Relaxed structures from a DFT study of these cases:
- an N vacancy with added H near the interface of Al2O3 on Al0.25Ga0.75N(0001)
- an N vacancy near the interface of Al2O3 on Al0.25Ga0.75N(0001)

They can include metastable forms and reference structures, such as a clean host or a free molecule. Learned potentials proposed many of the starting structures, and made any amorphous part.

A periodic cell (Al71Ga56H5N74O79, charge +1, net moment 1 μB), relaxed in r2SCAN:
285
Lattice="11.4785 0 0 -0.4415 11.47 0 -0.3357 -0.4538 23.5157" pbc="T T T"
N 3.488 0.891 0.013
N 5.574 3.176 0.022
N 2.521 3.996 0.08
N 7.847 5.49 0.066
N 0.797 10.088 0.066
N 0.355 1.679 0.201
N 8.726 2.401 0.162
N 10.957 4.78 0.164
N 4.709 6.291 0.219
N 6.919 8.595 0.188
N 6.535 0.164 0.317
N 1.737 7.077 0.278
N 10.046 7.837 0.315
N 3.947 9.331 0.26
N 9.115 10.928 0.318
Al 5.173 1.454 0.73
Ga 2.178 2.183 0.725
Ga 7.348 3.718 0.705
Ga 10.477 2.987 0.786
Ga 4.31 4.46 0.763
Ga 1.239 5.25 0.823
Ga 9.57 6.002 0.832
Ga 6.542 6.765 0.793
Ga 2.563 10.624 0.77
Ga 10.955 11.337 0.816
Al 8.282 0.716 0.888
Al 3.485 7.576 0.86
Ga 0.356 8.347 0.859
Ga 8.671 9.095 0.898
Al 5.665 9.837 0.869
N 5.174 1.388 2.67
N 2.157 2.164 2.699
N 10.519 2.959 2.724
N 7.4 3.72 2.69
N 4.315 4.481 2.719
N 6.528 6.792 2.741
N 3.401 7.554 2.741
N 2.555 10.663 2.726
N 8.244 0.677 2.762
N 1.249 5.296 2.767
N 9.615 6.008 2.773
N 0.398 8.297 2.795
N 8.731 9.085 2.812
N 5.665 9.886 2.751
N 10.952 11.364 2.755
Al 6.508 0.176 3.343
Al 3.447 0.926 3.339
Ga 5.64 3.188 3.323
Ga 0.373 1.687 3.365
Ga 8.736 2.466 3.366
Ga 2.555 3.966 3.355
Ga 10.956 4.739 3.389
Ga 7.835 5.495 3.37
Ga 4.756 6.274 3.356
Al 1.688 7.039 3.385
Ga 10.074 7.802 3.391
Ga 6.959 8.574 3.411
Ga 3.876 9.357 3.356
Ga 0.811 10.106 3.402
Ga 9.168 10.884 3.4
N 6.536 0.167 5.242
N 3.416 0.883 5.262
N 0.326 1.709 5.325
N 8.795 2.465 5.321
N 5.658 3.204 5.279
N 2.557 3.964 5.309
N 10.94 4.694 5.347
N 7.823 5.533 5.32
N 4.807 6.301 5.315
N 1.677 7.025 5.282
N 10.048 7.828 5.341
N 3.855 9.372 5.307
N 0.836 10.112 5.349
N 7.004 8.55 5.362
N 9.185 10.826 5.351
Ga 8.3 0.668 5.931
Ga 5.196 1.419 5.892
Ga 2.109 2.181 5.945
Ga 7.427 3.721 5.924
Ga 4.337 4.494 5.897
Ga 9.62 6.015 5.924
Al 6.543 6.795 5.912
Ga 3.442 7.565 5.922
Ga 0.36 8.313 5.946
Al 8.749 9.074 5.936
Ga 5.649 9.858 5.919
Al 2.563 10.611 5.918
Ga -0.077 -0.097 5.966
Al 10.516 2.946 5.951
Ga 1.233 5.245 5.954
N 5.185 1.429 7.847
N 4.291 4.476 7.843
N 6.552 6.793 7.803
N 8.777 9.085 7.834
N 2.587 10.58 7.829
N -0.035 -0.066 7.933
N 8.31 0.693 7.89
N 10.519 2.888 7.867
N 7.458 3.685 7.88
N 1.268 5.21 7.936
N 9.642 5.998 7.87
N 3.452 7.604 7.884
N 0.37 8.299 7.903
N 5.609 9.867 7.872
N 2.082 2.208 7.958
Ga 3.437 0.893 8.427
Ga 4.782 6.279 8.416
Ga 6.987 8.604 8.435
Ga 6.527 0.192 8.515
Al 0.338 1.671 8.545
Al 8.768 2.435 8.463
Ga 5.649 3.208 8.457
Al 2.592 3.967 8.467
Ga 10.925 4.702 8.508
Ga 7.864 5.511 8.462
Ga 1.697 7.032 8.52
Ga 10.078 7.778 8.513
Al 3.887 9.358 8.462
Ga 0.823 10.077 8.544
Ga 9.216 10.869 8.504
N 4.792 6.257 10.348
O 3.315 0.79 10.404
N 8.799 2.457 10.351
N 5.637 3.255 10.377
N 2.674 3.964 10.399
N 7.853 5.54 10.42
N 6.971 8.675 10.376
N 3.894 9.407 10.369
N 6.514 0.2 10.457
N 0.328 1.667 10.535
N 10.892 4.672 10.492
N 1.717 6.993 10.519
N 10.089 7.745 10.47
N 0.885 10.022 10.528
N 9.262 10.862 10.462
Ga 2.12 2.219 10.935
Ga 7.434 3.728 10.895
Ga 1.233 5.169 10.915
Ga 6.533 6.851 10.941
Al 4.415 4.53 10.967
Ga 3.523 7.58 10.961
Ga 8.776 9.09 11.001
Al 5.65 9.909 10.954
Ga 8.331 0.662 11.054
Al 10.46 2.918 11.06
Al 2.588 10.556 11.088
Ga 9.571 5.999 11.18
Ga 0.36 8.229 11.164
Ga -0.468 11.251 11.224
Ga 5.434 1.573 11.442
H 8.349 0.714 12.591
O 7.301 3.433 12.744
O 6.616 7.266 12.734
O 5.438 9.876 12.704
H 2.864 1.01 12.773
O 2.471 1.934 12.817
O 4.666 4.669 12.765
O 1.046 4.905 12.775
O 3.906 7.48 12.777
O 9.075 8.944 12.839
O 10.303 2.989 12.91
O 2.68 10.87 12.893
O -0.201 10.673 13.04
O 9.078 6.091 13.067
O 0.22 7.824 13.079
Al 8.167 7.623 13.544
Al 5.619 3.284 13.585
Al 5.36 8.273 13.671
Al 4.279 10.735 13.744
Al 8.635 2.866 13.777
Al 0.12 3.801 13.836
Al 4.018 6.023 13.769
Al 0.859 6.367 13.811
Al 10.554 9.159 13.993
Al 1.068 11.07 14.344
Al 2.724 2.354 14.547
O 8.576 1.282 14.628
O 2.431 6.127 14.625
O 6.956 8.534 14.732
O 5.393 0.532 14.768
O -0.3 5.291 14.803
O 4.334 9.354 14.837
O 4.11 3.428 14.869
Al 9.302 5.729 14.865
O 5.082 6.748 14.94
O 1.188 3.045 15.022
O 9.599 7.613 15.027
O 6.66 2.946 15.059
O 9.001 3.978 15.061
O 9.396 10.218 15.133
O 0.333 0.698 15.155
O 2.889 0.692 15.2
O 0.681 9.52 15.165
Al 10.057 0.474 15.283
Al 6.936 1.115 15.423
O 7.517 5.881 15.572
Al 7.915 9.58 15.818
Al 6.478 7.253 16.022
Al 7.434 4.174 16.173
Al 4.396 0.788 16.373
Al 2.46 6.477 16.364
O 7.122 11.022 16.369
Al 0.527 1.934 16.549
Al 4.095 9.116 16.531
Al 4.312 3.887 16.615
O 10.207 1.54 16.684
Al -0.145 5.169 16.656
O 0.747 6.665 16.734
O 2.639 8.181 16.682
Al 0.929 8.872 16.8
O 9.704 5.824 16.865
O 6.069 1.387 17.025
Al 9.548 7.608 16.952
O 7.901 8.239 16.989
O 3.728 2.315 17.188
O 5.89 4.438 17.24
O 5.311 7.982 17.226
O 0.198 3.599 17.321
O 3.171 5.142 17.251
O 3.968 10.702 17.311
O 10.7 8.872 17.36
O 8.46 3.81 17.651
Al 7.037 0.28 17.912
Al 9.369 2.381 17.942
O 1.373 1.322 18.011
O 1.519 9.745 18.352
O 8.393 1.076 18.62
Al 9.031 5.337 18.606
Al 3.359 2.272 18.941
O 9.649 7.174 18.927
Al 5.052 7.605 18.947
Al 1.503 -0.104 19.067
Al 5.881 4.573 19.086
Al 10.24 9.252 19.055
O 5.856 10.712 19.111
Al 0.312 3.383 19.205
O 10.736 4.926 19.207
O 8.643 10.073 19.214
Al 4.049 10.566 19.24
O -0.663 10.964 19.232
O 10.472 2.176 19.314
O 2.155 3.603 19.258
Al 2.901 5.263 19.266
O 4.623 5.928 19.259
O 1.649 6.577 19.316
O 3.723 8.736 19.282
O 3.363 0.517 19.429
Al 9.812 0.434 19.545
O 4.852 3.179 19.551
O 7.513 5.147 19.599
Al 1.929 8.378 19.551
Al -0.216 6.605 19.714
Al 7.081 9.626 19.737
O 6.484 8.025 19.805
O 0.099 8.426 19.985
O 1.58 -0.362 21.013
O 0.499 3.544 21.14
O 6.731 2.011 21.22
O 3.024 5.076 21.172
O 3.955 10.537 21.192
O 9.306 0.568 21.273
O 3.386 2.203 21.365
O 5.776 4.696 21.417
O 10.741 6.211 21.418
O 2.037 8.569 21.363
Al 5.244 2.854 21.469
O 8.948 3.779 21.454
O 7.214 9.699 21.502
Al 3.153 0.372 21.572
Al 7.58 5.058 21.552
O 7.992 6.851 21.61
O 4.81 7.56 21.591
O 9.991 9.195 21.597
Al 2.206 3.566 21.702
Al 0.467 9.52 21.652
Al 8.337 2.054 21.797
Al 10.591 4.421 21.818
Al 6.609 8.006 21.767
Al 4.452 5.823 21.883
Al 3.658 8.923 21.916
Al 9.606 7.449 22.009
Al 8.738 10.417 22.017
H 0.005 1.2 22.695
H 6.232 -0.313 22.807
H 1.384 6.644 22.773

A periodic cell (Al71Ga56H5N74O79, charge +2), relaxed in r2SCAN:
285
Lattice="11.4785 0 0 -0.4415 11.47 0 -0.3357 -0.4538 23.5157" pbc="T T T"
N 3.487 0.893 0.022
N 5.574 3.179 0.033
N 2.522 3.999 0.087
N 7.847 5.492 0.074
N 0.798 10.091 0.075
N 0.355 1.681 0.21
N 8.727 2.404 0.17
N 10.957 4.781 0.171
N 4.71 6.293 0.226
N 6.92 8.597 0.194
N 6.536 0.166 0.324
N 1.736 7.078 0.287
N 10.047 7.838 0.321
N 3.947 9.333 0.265
N 9.117 10.929 0.324
Al 5.174 1.456 0.735
Ga 2.179 2.185 0.729
Ga 7.349 3.72 0.708
Ga 10.478 2.989 0.791
Ga 4.311 4.462 0.767
Ga 1.24 5.252 0.828
Ga 9.57 6.004 0.835
Ga 6.542 6.768 0.795
Ga 2.564 10.626 0.774
Ga 10.955 11.338 0.821
Al 8.284 0.718 0.892
Al 3.486 7.579 0.864
Ga 0.356 8.349 0.862
Ga 8.671 9.096 0.9
Al 5.666 9.839 0.872
N 5.176 1.389 2.678
N 2.158 2.167 2.707
N 10.521 2.96 2.732
N 7.402 3.721 2.696
N 4.316 4.482 2.727
N 6.529 6.793 2.746
N 3.402 7.556 2.748
N 2.557 10.664 2.734
N 8.247 0.678 2.768
N 1.25 5.297 2.774
N 9.617 6.009 2.779
N 0.399 8.298 2.801
N 8.733 9.086 2.817
N 5.666 9.887 2.757
N 10.954 11.366 2.761
Al 6.51 0.178 3.345
Al 3.448 0.928 3.342
Ga 5.642 3.189 3.325
Ga 0.374 1.689 3.367
Ga 8.737 2.467 3.368
Ga 2.556 3.968 3.358
Ga 10.958 4.741 3.392
Ga 7.837 5.496 3.37
Ga 4.758 6.276 3.357
Al 1.69 7.04 3.388
Ga 10.075 7.804 3.392
Ga 6.961 8.575 3.411
Ga 3.878 9.359 3.358
Ga 0.813 10.107 3.404
Ga 9.169 10.885 3.401
N 6.538 0.169 5.246
N 3.417 0.885 5.269
N 0.329 1.71 5.33
N 8.797 2.466 5.326
N 5.659 3.206 5.284
N 2.557 3.965 5.316
N 7.826 5.534 5.323
N 4.809 6.301 5.319
N 1.679 7.025 5.288
N 10.051 7.828 5.344
N 3.857 9.373 5.312
N 10.943 4.695 5.353
N 7.006 8.552 5.365
N 0.838 10.112 5.353
N 9.188 10.828 5.355
Ga 8.303 0.669 5.93
Ga 5.199 1.42 5.891
Ga 2.11 2.181 5.945
Ga 7.43 3.723 5.923
Ga 4.338 4.495 5.897
Ga 9.621 6.016 5.923
Al 6.545 6.796 5.911
Ga 3.445 7.566 5.922
Ga 0.361 8.313 5.946
Al 8.752 9.075 5.935
Ga 5.653 9.859 5.918
Al 2.565 10.611 5.919
Ga -0.074 -0.096 5.966
Al 10.519 2.947 5.953
Ga 1.234 5.247 5.955
N 5.188 1.429 7.849
N 4.293 4.477 7.844
N 6.555 6.794 7.803
N 8.782 9.085 7.835
N 2.588 10.581 7.832
N -0.03 -0.067 7.934
N 8.316 0.694 7.891
N 10.525 2.89 7.872
N 7.461 3.686 7.879
N 1.269 5.211 7.941
N 9.643 5.999 7.87
N 3.454 7.603 7.885
N 0.374 8.299 7.904
N 5.614 9.868 7.872
N 2.085 2.209 7.96
Ga 3.441 0.895 8.418
Ga 4.786 6.279 8.414
Ga 6.991 8.604 8.433
Ga 6.532 0.192 8.514
Al 0.342 1.67 8.545
Al 8.771 2.436 8.463
Ga 5.652 3.209 8.453
Al 2.595 3.968 8.466
Ga 10.925 4.705 8.507
Ga 7.866 5.512 8.46
Ga 1.701 7.033 8.517
Ga 10.081 7.778 8.51
Al 3.891 9.358 8.46
Ga 0.826 10.076 8.542
Ga 9.22 10.869 8.502
N 4.794 6.257 10.345
O 3.307 0.795 10.39
N 8.803 2.458 10.351
N 5.639 3.257 10.373
N 2.672 3.964 10.4
N 7.855 5.539 10.418
N 6.977 8.675 10.373
N 3.898 9.407 10.365
N 6.519 0.202 10.457
N 0.334 1.667 10.537
N 10.894 4.676 10.49
N 1.722 6.994 10.516
N 10.095 7.744 10.466
N 0.888 10.02 10.525
N 9.269 10.863 10.458
Ga 2.124 2.219 10.939
Ga 7.436 3.728 10.892
Ga 1.235 5.173 10.916
Ga 6.536 6.851 10.942
Al 4.418 4.531 10.966
Ga 3.529 7.582 10.958
Ga 8.78 9.091 10.999
Al 5.656 9.909 10.954
Ga 8.338 0.662 11.055
Al 10.463 2.921 11.06
Al 2.595 10.56 11.079
Ga 9.571 6.002 11.177
Ga 0.363 8.229 11.159
Ga -0.464 11.249 11.223
Ga 5.45 1.58 11.44
H 8.382 0.702 12.59
O 7.295 3.419 12.737
O 6.624 7.267 12.731
O 5.444 9.878 12.701
H 2.867 0.999 12.771
O 2.476 1.928 12.809
O 4.666 4.672 12.761
O 1.041 4.913 12.772
O 3.909 7.483 12.771
O 9.083 8.945 12.832
O 10.306 2.996 12.905
O 2.7 10.882 12.872
O -0.193 10.684 13.035
O 9.093 6.093 13.057
O 0.23 7.826 13.064
Al 8.174 7.626 13.546
Al 5.616 3.292 13.593
Al 5.366 8.276 13.671
Al 4.285 10.739 13.743
Al 8.634 2.868 13.778
Al 0.116 3.811 13.84
Al 4.021 6.029 13.767
Al 0.861 6.373 13.814
Al 10.554 9.163 13.996
Al 1.059 11.076 14.358
Al 2.724 2.353 14.542
O 8.577 1.285 14.624
O 2.434 6.133 14.621
O 6.961 8.539 14.727
O 5.395 0.542 14.761
O -0.294 5.3 14.805
O 4.338 9.358 14.834
O 4.112 3.427 14.861
Al 9.308 5.734 14.866
O 5.087 6.753 14.934
O 1.188 3.043 15.009
O 9.602 7.617 15.019
O 6.665 2.953 15.056
O 9.008 3.983 15.054
O 9.395 10.222 15.127
O 0.326 0.701 15.164
O 2.888 0.687 15.189
O 0.675 9.516 15.159
Al 10.05 0.478 15.295
Al 6.938 1.119 15.425
O 7.521 5.887 15.559
Al 7.915 9.585 15.817
Al 6.481 7.257 16.02
Al 7.437 4.182 16.171
Al 4.399 0.79 16.371
Al 2.464 6.484 16.362
O 7.129 11.029 16.371
Al 4.099 9.121 16.53
Al 0.525 1.94 16.555
Al 4.312 3.891 16.612
O 10.203 1.549 16.69
Al -0.141 5.18 16.664
O 0.749 6.68 16.725
O 2.641 8.188 16.674
Al 0.928 8.867 16.799
O 9.704 5.83 16.858
O 6.071 1.392 17.023
Al 9.547 7.612 16.957
O 7.9 8.24 16.984
O 3.726 2.317 17.177
O 5.891 4.445 17.234
O 3.171 5.145 17.245
O 5.311 7.983 17.224
O 0.209 3.607 17.317
O 3.97 10.707 17.31
O 10.697 8.879 17.357
O 8.461 3.818 17.647
Al 7.037 0.286 17.916
Al 9.364 2.387 17.95
O 1.381 1.33 18.013
O 1.517 9.745 18.351
O 8.391 1.082 18.628
Al 9.03 5.342 18.607
Al 3.351 2.273 18.93
O 9.646 7.175 18.923
Al 5.052 7.609 18.947
Al 1.506 -0.101 19.069
Al 5.879 4.574 19.084
Al 10.244 9.263 19.052
O 5.857 10.715 19.113
Al 0.314 3.39 19.206
O 10.739 4.933 19.198
O 8.645 10.077 19.221
Al 4.05 10.569 19.244
O -0.662 10.974 19.231
O 10.472 2.185 19.316
O 2.155 3.608 19.26
Al 2.901 5.267 19.271
O 4.623 5.931 19.258
O 1.647 6.581 19.314
O 3.722 8.739 19.284
O 3.363 0.521 19.431
O 4.847 3.18 19.548
Al 9.813 0.441 19.551
O 7.512 5.146 19.6
Al 1.928 8.382 19.553
Al -0.218 6.61 19.716
Al 7.082 9.63 19.742
O 6.483 8.03 19.808
O 0.096 8.43 19.986
O 1.58 -0.359 21.018
O 0.5 3.55 21.145
O 6.73 2.014 21.228
O 3.023 5.081 21.178
O 3.954 10.54 21.197
O 9.309 0.572 21.28
O 3.388 2.207 21.377
O 5.774 4.697 21.423
O 10.738 6.212 21.419
O 2.034 8.57 21.367
Al 5.241 2.857 21.467
O 8.949 3.782 21.46
O 7.216 9.701 21.508
Al 3.153 0.375 21.576
Al 7.578 5.059 21.553
O 7.991 6.852 21.615
O 4.81 7.562 21.599
O 9.995 9.197 21.609
Al 2.207 3.569 21.706
Al 0.467 9.523 21.656
Al 8.336 2.056 21.802
Al 10.592 4.423 21.824
Al 6.609 8.008 21.769
Al 4.452 5.825 21.888
Al 3.657 8.925 21.919
Al 9.605 7.451 22.013
Al 8.74 10.42 22.02
H 0.005 1.202 22.704
H 6.234 -0.311 22.814
H 1.385 6.645 22.781

A periodic cell (Al71Ga56H5N74O79, charge +4), relaxed in HSE06:
285
Lattice="11.4785 0 0 -0.4415 11.47 0 -0.3357 -0.4538 23.5157" pbc="T T T"
N 3.502 0.906 0.03
N 5.581 3.194 0.052
N 2.525 4 0.086
N 7.87 5.498 0.096
N 0.804 10.097 0.102
N 0.362 1.686 0.233
N 8.744 2.403 0.202
N 10.968 4.782 0.201
N 4.715 6.299 0.239
N 6.929 8.603 0.198
N 6.541 0.173 0.343
N 1.742 7.082 0.303
N 10.068 7.833 0.311
N 3.946 9.334 0.287
N 9.124 10.931 0.333
Ga 2.183 2.191 0.743
Ga 7.368 3.728 0.729
Al 5.185 1.464 0.754
Ga 10.488 2.989 0.825
Ga 4.31 4.476 0.781
Ga 1.25 5.261 0.845
Ga 6.55 6.775 0.802
Ga 2.572 10.636 0.79
Ga 10.957 11.345 0.839
Al 8.289 0.716 0.912
Ga 9.583 6.014 0.856
Al 3.489 7.582 0.886
Ga 0.365 8.354 0.881
Ga 8.684 9.094 0.898
Al 5.671 9.844 0.884
N 5.171 1.409 2.695
N 2.154 2.184 2.72
N 7.397 3.736 2.714
N 4.311 4.499 2.737
N 2.553 10.685 2.747
N 8.243 0.689 2.787
N 10.516 2.977 2.759
N 1.247 5.312 2.788
N 9.616 6.026 2.797
N 6.526 6.809 2.753
N 3.398 7.573 2.766
N 0.394 8.317 2.816
N 8.731 9.097 2.818
N 5.661 9.901 2.77
N 10.948 11.381 2.778
Ga 5.634 3.209 3.334
Al 6.503 0.192 3.353
Al 3.442 0.947 3.353
Ga 0.368 1.703 3.378
Ga 8.73 2.481 3.379
Ga 2.551 3.987 3.366
Ga 10.954 4.76 3.406
Ga 7.832 5.517 3.375
Ga 4.755 6.295 3.362
Al 1.683 7.058 3.399
Ga 10.07 7.822 3.402
Ga 6.959 8.591 3.414
Ga 3.871 9.38 3.363
Ga 0.808 10.126 3.412
Ga 9.164 10.894 3.408
N 6.516 0.194 5.263
N 3.401 0.917 5.29
N 0.311 1.734 5.343
N 8.775 2.489 5.342
N 5.638 3.235 5.3
N 2.541 3.996 5.325
N 7.81 5.561 5.329
N 4.793 6.331 5.324
N 1.662 7.055 5.301
N 3.838 9.406 5.323
N 10.928 4.723 5.37
N 10.035 7.857 5.353
N 6.989 8.58 5.374
N 0.821 10.144 5.364
N 9.171 10.853 5.366
Ga 8.284 0.69 5.927
Ga 5.183 1.451 5.889
Ga 2.086 2.22 5.933
Ga 7.412 3.755 5.916
Ga 4.317 4.532 5.896
Ga 9.602 6.048 5.921
Al 6.529 6.823 5.912
Ga 3.43 7.598 5.915
Ga 0.342 8.347 5.944
Al 8.735 9.101 5.941
Ga 5.632 9.88 5.917
Al 2.543 10.64 5.919
Ga 11.383 -0.071 5.971
Al 10.498 2.973 5.951
Ga 1.22 5.278 5.958
N 6.53 6.826 7.808
N 8.758 9.119 7.847
N -0.065 -0.032 7.947
N 8.273 0.716 7.9
N 5.156 1.475 7.884
N 10.492 2.918 7.876
N 7.425 3.726 7.879
N 4.26 4.528 7.851
N 9.617 6.039 7.87
N 3.433 7.652 7.879
N 0.345 8.348 7.905
N 5.58 9.895 7.885
N 2.55 10.634 7.855
N 2.054 2.255 7.963
N 1.251 5.256 7.953
Ga 3.387 0.952 8.356
Al 8.728 2.467 8.434
Ga 5.619 3.282 8.421
Ga 4.756 6.333 8.413
Ga 6.969 8.63 8.425
Ga 6.498 0.205 8.488
Al 0.318 1.705 8.533
Al 2.569 4.008 8.477
Ga 10.899 4.741 8.473
Ga 7.845 5.548 8.453
Ga 1.681 7.096 8.495
Ga 10.06 7.813 8.511
Al 3.85 9.399 8.463
Ga 9.185 10.903 8.506
Ga 0.785 10.115 8.553
N 8.731 2.485 10.323
N 4.767 6.321 10.347
N 5.565 3.315 10.377
N 2.638 4.016 10.424
N 10.871 4.707 10.448
N 7.823 5.556 10.415
N 6.952 8.71 10.368
N 3.823 9.469 10.369
N 6.412 0.228 10.484
N 0.305 1.702 10.524
N 1.7 7.09 10.48
N 10.074 7.776 10.478
N 0.837 10.09 10.55
N 9.2 10.91 10.476
O 3.333 0.937 10.566
Ga 1.206 5.284 10.828
Ga 7.388 3.755 10.888
Ga 6.522 6.884 10.939
Al 5.595 9.895 10.931
Ga 8.264 0.713 11.047
Ga 5.17 1.582 11.008
Al 10.407 2.955 10.96
Al 4.366 4.622 10.992
Ga 3.497 7.635 10.985
Ga 8.751 9.12 11.008
Ga 2.001 2.349 11.093
Al 2.53 10.609 11.132
Ga -0.085 -0.158 11.21
Ga 9.554 6.014 11.155
Ga 0.339 8.271 11.181
H 8.274 0.809 12.583
O 7.255 3.418 12.731
O 1.008 5.153 12.659
O 6.687 7.256 12.728
O 5.351 9.749 12.651
O 10.317 3.009 12.798
O 4.664 4.796 12.78
O 3.887 7.512 12.796
O 9.121 8.96 12.837
O 4.67 2.124 12.859
O 2.623 10.884 12.937
O 1.796 2.607 13.114
O 9.146 6.074 13.053
O 0.266 7.921 13.145
O -0.237 10.828 13.057
Al 0.338 3.727 13.457
Al 8.24 7.614 13.548
H 5.494 1.138 13.603
Al 5.657 3.518 13.642
Al 8.677 2.867 13.688
Al 5.423 8.223 13.675
Al 4.219 10.573 13.724
Al 3.967 6.089 13.822
Al 0.797 6.389 13.903
Al 3.286 2.279 14.05
Al 10.603 9.234 13.962
Al 1.569 -0.229 14.244
O 5.808 0.4 14.19
O 8.656 1.312 14.583
O 2.402 6.145 14.669
O 7.03 8.542 14.715
O -0.157 4.955 14.756
Al 9.305 5.657 14.852
O 5.119 6.793 14.919
O 4.396 9.355 14.915
O 4.091 3.583 14.951
O 8.932 3.942 15.008
O 9.689 7.551 15
O 3.163 0.821 15.097
O 0.431 1.043 15.056
O 6.614 2.896 15.067
O 9.493 10.245 15.11
Al 10.135 0.512 15.175
O 0.756 9.796 15.214
Al 6.993 1.061 15.34
O 7.496 5.856 15.554
Al 8.011 9.576 15.801
Al 6.527 7.275 16.021
Al 7.417 4.144 16.154
O 7.188 11.026 16.31
Al 2.365 6.454 16.423
Al -0.159 4.972 16.622
Al 4.063 9.061 16.584
Al 4.133 0.822 16.68
Al 4.27 3.895 16.707
O 0.666 6.482 16.686
O 2.548 8.178 16.681
O 5.917 1.172 16.83
O 10.182 1.281 16.763
Al 0.45 1.678 16.757
O 9.705 5.72 16.756
Al 0.98 9.117 16.83
Al 9.656 7.534 16.913
O 7.995 8.213 16.94
O 0.344 3.398 17.175
O 5.325 7.962 17.242
O 5.896 4.386 17.273
O 3.158 5.168 17.321
O 10.766 8.861 17.339
O 3.724 2.371 17.43
O 3.827 10.647 17.361
O 8.48 3.732 17.6
Al 6.99 0.219 17.838
O 1.471 1.008 17.926
Al 9.326 2.279 17.921
Al 9.052 5.28 18.533
O 1.539 9.723 18.457
O 8.309 1.041 18.628
O 9.685 7.084 18.813
O 10.816 4.871 19.006
Al 5.069 7.575 18.97
Al 10.266 9.232 19.036
Al 5.936 4.578 19.11
O 5.833 10.653 19.052
Al 1.521 -0.177 19.196
O 10.508 2.118 19.231
Al 3.486 2.3 19.233
Al 0.327 3.362 19.235
O 8.651 10.041 19.18
O 2.159 3.56 19.312
Al 2.914 5.251 19.279
O 4.656 5.897 19.285
O 1.651 6.541 19.311
O 3.714 8.673 19.294
Al 4.032 10.498 19.298
O -0.66 10.927 19.31
Al 9.779 0.373 19.538
O 3.41 0.498 19.506
O 7.579 5.109 19.586
Al -0.211 6.55 19.644
Al 1.916 8.319 19.591
O 4.975 3.185 19.668
Al 7.087 9.616 19.734
O 6.495 8.017 19.819
O 0.072 8.358 19.981
O 1.601 -0.382 21.07
O 0.476 3.544 21.14
O 3.048 5.067 21.181
O 3.961 10.487 21.218
O 9.315 0.555 21.27
O 6.751 1.97 21.299
O 3.377 2.207 21.318
O 10.69 6.142 21.336
O 2.017 8.541 21.39
O 8.964 3.752 21.476
O 5.829 4.725 21.468
O 7.234 9.7 21.494
Al 3.185 0.35 21.603
Al 5.325 2.889 21.552
Al 7.622 5.064 21.578
O 8.004 6.854 21.615
O 4.818 7.555 21.609
O 10.012 9.183 21.621
Al 2.198 3.579 21.711
Al 0.461 9.505 21.697
Al 8.358 2.032 21.841
Al 6.62 8.009 21.778
Al 10.585 4.399 21.871
Al 4.473 5.822 21.902
Al 3.647 8.887 21.949
Al 9.628 7.427 22.001
Al 8.753 10.408 22.032
H 0.003 1.208 22.73
H 6.243 -0.299 22.835
H 1.404 6.657 22.8
